First-principles data

pristine tungsten (110) substrate, surface W atom (bonded to 10 W, and to 2 O and Ru of the adsorbate; 0.1 Å above the adsorbate-free surface's top heavy atom) beside reacted RuO4 (split into Ru (on W) and 4 × O (on W)), coverage 0.88 per nm² | PBEsol ΔSCF on r2SCAN+rVV10 geometries (remark: its lab check passed, but had no case like this; other products may be lower) | tungsten 4f7/2 electron binding energy below the Fermi level after calibration against a single experimental peak: 31.84 eV | XPS chemical shift of W 4f7/2 from the substrate component: 0.45 eV
pristine ruthenium (0001) substrate, W atom (in Cl3W; bonded to 3 Cl, and to 4 Ru of the surface) of the adsorbed product of the step WCl4* → WCl3* + Cl* (earlier: WCl5 dissociates at its bond to Cl), coverage 0.99 per nm² | RPBE ΔSCF on r2SCAN+rVV10 geometries (remark: its lab check passed, but had no case like this; its calibration, in a metal, may not carry over; the product may have lower forms; less sure for a transition metal in a compound) | tungsten 4f7/2 electron binding energy below the Fermi level after calibration against a single experimental peak: 31.95 eV
metal–insulator–metal stack of o-Hf0.5Zr0.5O2 with W(001) as both electrodes, W atom (bonded to 1 O at 2.25 Å, 8 W at 2.60 to 3.35 Å and 1 Hf at 3.37 Å; in the electrode's outer plane that the polarization points towards) in a stack | LAK ΔSCF on r2SCAN geometries (remark: atoms' shifts narrowly missed their lab check; one small model of the interface) | W 4f7/2 CEBE (zero at E_F, scale calibrated to one measured line): 30.70 eV | W 4f chemical shift from the mean binding energy in the electrode interior: -0.31 eV
uncovered (111) face of CoSi2 with a terminal silicon–cobalt–silicon trilayer, W atom (in Cl2W; bonded to 2 Cl, and to 4 Si and 3 Co of the surface) of reacted WCl5 (split into Cl2W (on Co and Si), 2 × Cl (on Si) and Cl (on Co and Si)), coverage 0.91 per nm² | r2SCAN ΔSCF on r2SCAN+rVV10 geometries (remark: its lab check passed, but had no case like this; its calibration, in a metal, may not carry over; other products may be lower; less sure for a transition metal in a compound) | tungsten 4f7/2 electron binding energy below the Fermi level after calibration against a single experimental peak: 31.44 eV
RuAl(110) (clean surface), W atom (bonded to O and 4 Cl, and to 2 Ru of the surface) of intact adsorbed WOCl4, coverage 1.00 per nm² | r2SCAN ΔSCF on r2SCAN+rVV10 geometries (remark: its lab check passed, but had no case like this; its calibration, in a metal, may not carry over; at best metastable, as a reacted form is lower; less sure for a transition metal in a compound) | tungsten 4f7/2 electron binding energy below the Fermi level after calibration against a single experimental peak: 32.92 eV